DFT results

monoclinic Mg2CdZn3O6 (space group C2); DFT (PBE); mean distance from Mg to its 4 nearest neighbours 1.988 Å; mean distance from Cd to its 4 nearest neighbours 2.200 Å
triclinic Hg2Mg5ZnS4Te4 (space group P1); DFT (PBEsol); mean distance from Mg to its 4 nearest neighbours 2.618 Å
monoclinic MgZnInAl3O8 (space group Cm); DFT (PBE); mean distance from Mg to its 4 nearest neighbours 1.963 Å; mean distance from Zn to its 4 nearest neighbours 1.983 Å
triclinic MgZnGeSiN4 (space group P1); DFT (r2SCAN); mean distance from Mg to its 4 nearest neighbours 2.075 Å
triclinic HgMgZn2S2Se2 (space group P1); DFT (PBE); mean distance from Mg to its 4 nearest neighbours 2.530 Å
monoclinic Mg2SnGeN4 (space group Pc); DFT (PBE); mean distance from Mg to its 4 nearest neighbours 2.111 Å
monoclinic Cd2Mg2S3Te (space group Pm); DFT (PBEsol); mean distance from Mg to its 4 nearest neighbours 2.565 Å